Simulation summary

We ran PBE+D4 on InGa3Se2S2 (P3m1) (at 4 GPa) and found that its me* is 0.37 m_e. We ran DFT-PBEsol on K5CuSb2 (R-3m) (+2.4% biaxial strain in the (0001) plane, other dimensions held) and found that its me* is 0.18 m_e.